Computed values

Q: What does r²SCAN ΔSCF on r²SCAN+rVV10 geometries give for a surface Si atom (bonded to 4 Ni and Si, and to Hf and I of the adsorbate; 0.1 Å below the adsorbate-free surface's top heavy atom) beside intact adsorbed HfI4 on clean (010)-oriented NiSi surface (Pnma convention, b shorter than a and c) (adsorbate coverage of 0.89 per nm²) (remark: its lab check passed, but had no case like this; the thin slab distorts; the surface is metastable, as it has a lower form; partly dissociated, with a bond stretched by over 18%; at best metastable, as a reacted form is lower)?
A: The Si 2p3/2 BE (vs. EF, one-point calibration to experiment) is 99.32 eV, the Si 2p3/2 binding energy shift relative to the substrate peak is -0.25 eV, the Si 2p3/2 CLS in the initial-state approximation, relative to the substrate peak is -0.16 eV and the final-state contribution to the Si 2p3/2 core-level shift relative to the substrate peak is -0.09 eV.

Q: What does RPBE give for one tungsten adatom on a 1×1 commensurate tantalum overlayer two atomic layers thick on Mo(110) (remark: the same calculation in r2SCAN+rVV10 missed its lab check on metal adatoms; the added element's arrangement is assumed)?
A: The adsorption energy relative to the free atom (negative = bound) is -5.653 eV.

Task: estimate the PBEsol ΔSCF on r²SCAN+rVV10 geometries result for a surface O atom (bonded to Si, and to B of the adsorbate; 0.1 Å below the adsorbate-free surface's top heavy atom; one of 2 alike) beside the adsorbed product of the step O-H* + O-BCl2* → (O)2BCl* + HCl (earlier: BCl3 binds at O-H and loses Cl as HCl) on SiO2(101) (α-cristobalite, single SiOH: 4.9 nm⁻²) (adsorbate coverage of 0.61 per nm²) (remark: its lab check passed, but had no case like this; the product may have lower forms).
Answer: O 1s binding energy (referenced to the vacuum level of the adsorbate-free surface, calibrated to one measured line) 538.41 eV and O 1s binding energy shift relative to the substrate peak 0.47 eV

Task: estimate the HSE06-D3(BJ) on r²SCAN+rVV10 geometries result for a parallel bilayer of CdI2-type ZnBr2 on GaSe in AbbA CaB stacking (stacking sequence read from the bottom up, capital letters denote anions, lattice-matched by strain) (remark: not checked against measurements).
Answer: Δφ (electrostatic potential in vacuum, above minus below) 80.3 mV

Task: estimate the binary-encounter-Bethe (BEB) theory on G0W0 levels//ωB97X-D3(BJ) result for gaseous SiF3(OEt) (name: ethoxytrifluorosilane) (remark: not checked against measurements).
Answer: electron-impact ionisation rate coefficient for Maxwellian electrons at kT = 2 eV 6.4e-17 m³/s, electron-impact ionisation rate coefficient for Maxwellian electrons at kT = 3 eV 8.5e-16 m³/s, electron-impact ionisation rate coefficient for Maxwellian electrons at kT = 5 eV 8.4e-15 m³/s and electron-impact ionisation rate coefficient for Maxwellian electrons at kT = 10 eV 6e-14 m³/s

Q: What does ωB97M-V/SMD//B3LYP-D4 give for the aqueous cleavage of the Si-Br bond of Si(SiH3)3-Br (a cluster model of silicon after a halogen's etch) by F⁻ (no further explicit waters, etchant at 1 mol/L, direct path with no adduct) (remark: this method missed its lab check; no saddle was found, so a constrained structure stands in for it; with so few waters the separated reactants lie too high, so the etchant seems too reactive)?
A: The electronic energy of the transition state relative to the separated reactants (Si-F forms and Si-Br breaks) is -6.3 kJ/mol.

Task: estimate the DFT-r2SCAN result for an O atom (bonded to 2 In, 1 Ga and 1 Zn; 3.59 Å from the defect) at an O vacancy (charge +2; the missing O was bonded to 1 In and 2 Ga; nearest metals In at 1.9 Å, Ga at 2.5 Å, Ga at 2.6 Å, Ga at 3.0 Å and Ga at 3.3 Å) in a-InGaZnO (In:Ga:Zn = 2:3:1) (remark: not checked against measurements; a learned potential made the glass; without the cell's charged background, about 0.2 eV higher per unit of positive charge; with the core hole its sign may differ).
Answer: initial-state oxygen 1s core-electron binding energy minus its mean value in the film without defects 0.13 eV and O 1s binding energy shift in the initial-state approximation, relative to the same atom without the defect 0.29 eV

Task: estimate the harmonic transition-state theory on r²SCAN+rVV10//rev-vdW-DF2 result for the reaction AlH3(N(CH3)3)* → AlH3* + N(CH3)3* on Al-terminated Al3Ti(110) precovered with 3.6 N(CH3)2 per nm² (1.4 nm² cell) (remark: the same calculation in rev-vdW-DF2 missed its lab check on clean surfaces' barriers; an adsorbed state may be short-lived; it may split as it lands; getting through the layer probably has a higher barrier; no saddle, as the path falls straight to the products; may be too fast, as any rise to the separated fragments isn't counted).
Answer: log₁₀ of the forward rate constant kf (s⁻¹) at 200 °C 13.0, log₁₀ of the forward rate constant kf (s⁻¹) at 300 °C 12.9 and log₁₀ of the forward rate constant kf (s⁻¹) at 400 °C 12.6